AsF5KORb (Imm2, #44) was studied in r2SCAN, where its density equals 3.478 g/cc, its average distance from each atom to its closest neighbor equals 2.018 Å, its lattice parameter a equals 5.724 Å, its unit-cell parameter b equals 5.837 Å, its c equals 8.874 Å and its average distance from Rb to its 12 nearest neighbors equals 2.995 Å.
Within r2SCAN, In4N3Sb (Pmm2, #25) is found to have a density of 6.765 g/cc, an average distance from each atom to its closest neighbor of 2.266 Å, a lattice parameter a of 3.547 Å, a unit-cell parameter b of 7.977 Å, a c of 5.405 Å and an average N-site bond length (4 nearest neighbors) of 2.204 Å.
AgPtSb2Yb2 (P-4m2, #115) was studied in r2SCAN, where its density equals 10.05 g/cc, its average distance from each atom to its closest neighbor equals 2.862 Å, its average distance from Pt to its 8 nearest neighbors equals 2.852 Å and its average distance from Ag to its 8 nearest neighbors equals 2.913 Å.
Co3P4RuY2 (C222, #21) was studied in r2SCAN, where its density equals 6.780 g/cc, its average distance from each atom to its closest neighbor equals 2.377 Å, its lattice parameter a equals 5.471 Å, its unit-cell parameter b equals 9.487 Å, its c equals 5.469 Å and its average distance from Co to its 4 nearest neighbors equals 2.244 Å.
Within HSE06, BaCl6RbSb (P312, #149) is found to have a density of 2.675 g/cc, an average distance from each atom to its closest neighbor of 2.792 Å, a lattice parameter a of 7.579 Å, a c of 6.953 Å and an average Ba-site bond length (6 nearest neighbors) of 3.061 Å.
Within r2SCAN, ordered Zn2PtIn0.5Al0.5 (P-6m2, #187) is found to have a density of 9.971 g/cc, an average distance from each atom to its closest neighbor of 2.559 Å, a lattice parameter a of 4.381 Å, a c of 7.950 Å and an average Zn-site bond length (11 nearest neighbors) of 2.825 Å.
Within r2SCAN, GaIn2Zr3 (P4/mmm, #123) is found to have a density of 7.606 g/cc, an average distance from each atom to its closest neighbor of 3.021 Å, a lattice parameter a of 3.116 Å, a c of 12.89 Å and an average Ga-site bond length (12 nearest neighbors) of 2.989 Å.
Within r2SCAN, Cd3PbSTe3 (P3m1) is found to have a density of 5.681 g/cc, an average distance from each atom to its closest neighbor of 2.767 Å, a lattice parameter a of 4.518 Å, a c of 15.87 Å and an average Pb-site bond length (4 nearest neighbors) of 3.144 Å.
MgPt2Y (Fm-3m, #225) was studied in r2SCAN, where its density equals 11.17 g/cc, its average distance from each atom to its closest neighbor equals 2.896 Å, its lattice parameter a equals 6.689 Å and its average Pt-site bond length (8 nearest neighbors) equals 2.896 Å.
Within r2SCAN, SeTiY (P4/nmm, #129) is found to have a density of 5.259 g/cc, an average distance from each atom to its closest neighbor of 2.762 Å, a lattice parameter a of 3.891 Å, a c of 8.999 Å and an average Se-site bond length (6 nearest neighbors) of 2.854 Å.
Within r2SCAN, PtW4 (R-3m, #166) is found to have a density of 19.45 g/cc, an average distance from each atom to its closest neighbor of 2.650 Å, a lattice parameter a of 4.497 Å, a c of 13.60 Å and an average W-site bond length (14 nearest neighbors) of 2.927 Å.
As2BeK3Rb (R3m, #160) was studied in r2SCAN, where its density equals 2.424 g/cc, its average distance from each atom to its closest neighbor equals 2.819 Å, its lattice parameter a equals 5.768 Å, its c equals 25.79 Å and its first-shell ⟨d⟩ at the As site equals 2.072 Å.